HSE06-D3(BJ)//r2SCAN+rVV10 run on OH-terminated amorphous SiO₂ (4.1 OH nm⁻²), Mo(C6H6)2 adsorbed on a full inhibitor layer of (dimethylamino)trimethylsilane (bound by SiMe3(NMe2) + H* → SiC3H9* + C2H7N; 2.8 per nm²), 1.45 nm² supercell (remark: not checked against measurements; a structure isn't fully relaxed; one patch of a glass that a learned potential made; the slab has a lower form) finished: molecular ΔE_ads (negative for binding) = -0.65 eV
rev-vdW-DF2//r2SCAN+rVV10 run on OH-terminated amorphous HfO₂ (6.7 OH nm⁻²), Hf(NO3)4 adsorbed, 1.19 nm² supercell (remark: not checked against measurements; a lower, reacted state exists; one patch of a glass that a learned potential made) finished: molecular ΔE_ads (negative for binding) = -2.03 eV
optB88-vdW//r2SCAN+rVV10 run on amorphous Si3N4 with 4.3 NH2 and 4.3 NH per nm², MoCl5 adsorbed on a full inhibitor layer of benzotriazole (bound by benzotriazole + NH2* → C6H4N3* + NH3; 3.4 per nm²), 1.16 nm² cell (remark: not checked against measurements; one patch of a glass that a learned potential made; the slab has a lower form) finished: molecular ΔE_ads (negative for binding) = -0.92 eV
optB88-vdW//r2SCAN+rVV10 run on bare tungsten(110), HfCl4 adsorbed on a full inhibitor layer of 1,2,4-triazole (bound by triazole → C2H3N3*; 2.7 per nm²), 1.48 nm² supercell (remark: not checked against measurements) finished: molecular ΔE_ads (negative for binding) = -1.71 eV
optB88-vdW//r2SCAN+rVV10 run on bare ruthenium(0001), tetrakis(dimethylamido)hafnium adsorbed on a full inhibitor layer of butylamine (bound by BuNH2 → C4H10N* + ½ H2; 2.5 per nm²), 1.57 nm² supercell (remark: not checked against measurements) finished: molecular ΔE_ads (negative for binding) = -1.22 eV
optB88-vdW//r2SCAN+rVV10 run on bare copper(111), trichloro(cyclopentadienyl)hafnium adsorbed on a full inhibitor layer of butanethiol (bound by BuSH → C4H9S* + ½ H2; 6.1 per nm²), 1.48 nm² supercell (remark: not checked against measurements) finished: molecular ΔE_ads (negative for binding) = -0.53 eV
rev-vdW-DF2//r2SCAN+rVV10 run on TiN(111), with a full layer of O in the places of the next N, and H on one O in three, bis(cyclopentadienyl)dihydridomolybdenum adsorbed, 0.93 nm² cell (remark: not checked against measurements) finished: molecular ΔE_ads (negative for binding) = -0.97 eV
rev-vdW-DF2//r2SCAN+rVV10 run on amorphous Al2O3 with 7.2 OH per nm², MoF6 adsorbed on a full inhibitor layer of butylphosphonic acid (bound by BuPO3H2 + OH* → PC4H10O3* + H2O; 5.4 per nm²), less one molecule per cell,, 1.11 nm² cell (remark: not checked against measurements; includes a rearrangement of the surface; one patch of a glass that a learned potential made; the reference layer relaxed to a lower form; the slab has a lower form) finished: molecular ΔE_ads (negative for binding) = -0.64 eV